Calculated properties

formula, space group, system, method, remark, electron effective mass [m_e]
YNbO₄, P2₁, -, GGA-PBE, -, 1.45
RbKSn₂O₃, R-3m, -, PBE+D3(BJ), -, 0.29
LaOI, P4/nmm, -, vdW-DF-cx, -, 0.88
ordered W₀.₅Mo₀.₅Te₂, C2/m, "two-dimensional (2D) nanosheet, 1L", GGA-PBE, doubtful, 0.52
KNaY4Cu2S8, Amm2, -, GGA-PBE, -, 0.76
Hf2CoCuGe2, R3m, -, GGA-PBEsol, -, 0.48
SnO, Pmn21, "sheet, 1 layer", DFT-LDA, doubtful, 0.54
ordered W₀.₅Mo₀.₅O₂, Cm, "two-dimensional (2D) nanosheet, 2-layer", GGA-PBE, -, 0.42